Q: What does r2SCAN give for ThRu$_{2}$Si$_{2}$ (I4/mmm, No. 139)?
A: The absorption cross section per particle volume (C$_{abs}$/V) for a small sphere immersed in water, 400 to 700 nm is 13 μm²/μm³ and the absorption cross section per particle volume (C$_{abs}$/V) for a small sphere immersed in water, 700 to 1350 nm is 7.4 μm²/μm³.

Task: estimate the r2SCAN result for ZrRh$_{4}$Zn$_{2}$Si (P4/mmm, No. 123).
Answer: absorption cross section per particle volume (C$_{abs}$/V) for a small sphere immersed in water, 400 to 700 nm 11 μm²/μm³ and absorption cross section per particle volume (C$_{abs}$/V) for a small sphere immersed in water, 700 to 1350 nm 4.3 μm²/μm³

Task: estimate the r²SCAN+rVV10 result for TiSnSe$_{3}$ (P2$_{1}$/m, No. 11).
Answer: absorption cross section per particle volume (C$_{abs}$/V) for a small sphere immersed in water, 400 to 700 nm 12 μm²/μm³ and absorption cross section per particle volume (C$_{abs}$/V) for a small sphere immersed in water, 700 to 1350 nm 5.3 μm²/μm³

Task: estimate the r2SCAN result for Ag6SeF5 (C2/m).
Answer: absorption cross section per particle volume (C$_{abs}$/V) for a small sphere immersed in water, 400 to 700 nm 10 μm²/μm³ and absorption cross section per particle volume (C$_{abs}$/V) for a small sphere immersed in water, 700 to 1350 nm 7.1 μm²/μm³

Task: estimate the r2SCAN result for Mg4In5Al (P4/mmm).
Answer: absorption cross section per particle volume (C$_{abs}$/V) for a small sphere immersed in water, 400 to 700 nm 4.4 μm²/μm³ and absorption cross section per particle volume (C$_{abs}$/V) for a small sphere immersed in water, 700 to 1350 nm 1.9 μm²/μm³

Q: What does r2SCAN give for Sc2Zn16Si (R3m)?
A: The absorption cross section per particle volume (C$_{abs}$/V) for a small sphere immersed in water, 400 to 700 nm is 8.2 μm²/μm³ and the absorption cross section per particle volume (C$_{abs}$/V) for a small sphere immersed in water, 700 to 1350 nm is 4.1 μm²/μm³.

Task: estimate the r2SCAN result for TiTaZn$_{4}$ (F$\bar{4}$3m, No. 216).
Answer: absorption cross section per particle volume (C$_{abs}$/V) for a small sphere immersed in water, 400 to 700 nm 16 μm²/μm³ and absorption cross section per particle volume (C$_{abs}$/V) for a small sphere immersed in water, 700 to 1350 nm 4.8 μm²/μm³

Task: estimate the r2SCAN result for Sc$_{4}$CoIn$_{3}$ (P4/mmm, No. 123).
Answer: absorption cross section per particle volume (C$_{abs}$/V) for a small sphere immersed in water, 400 to 700 nm 14 μm²/μm³ and absorption cross section per particle volume (C$_{abs}$/V) for a small sphere immersed in water, 700 to 1350 nm 6.5 μm²/μm³

Task: estimate the r2SCAN result for TaRuRhGe (I$\bar{4}$m2, No. 119).
Answer: absorption cross section per particle volume (C$_{abs}$/V) for a small sphere immersed in water, 400 to 700 nm 7.3 μm²/μm³ and absorption cross section per particle volume (C$_{abs}$/V) for a small sphere immersed in water, 700 to 1350 nm 2.8 μm²/μm³

Task: estimate the r2SCAN result for RbCu$_{4}$P$_{2}$ (R$\bar{3}$m, No. 166).
Answer: absorption cross section per particle volume (C$_{abs}$/V) for a small sphere immersed in water, 400 to 700 nm 13 μm²/μm³ and absorption cross section per particle volume (C$_{abs}$/V) for a small sphere immersed in water, 700 to 1350 nm 11 μm²/μm³

Task: estimate the r2SCAN result for Hf3TiN4 (R-3m).
Answer: absorption cross section per particle volume (C$_{abs}$/V) for a small sphere immersed in water, 400 to 700 nm 61 μm²/μm³ and absorption cross section per particle volume (C$_{abs}$/V) for a small sphere immersed in water, 700 to 1350 nm 0.94 μm²/μm³

Task: estimate the r2SCAN result for V5W5Cr2 (C2/m).
Answer: absorption cross section per particle volume (C$_{abs}$/V) for a small sphere immersed in water, 400 to 700 nm 11 μm²/μm³ and absorption cross section per particle volume (C$_{abs}$/V) for a small sphere immersed in water, 700 to 1350 nm 4.2 μm²/μm³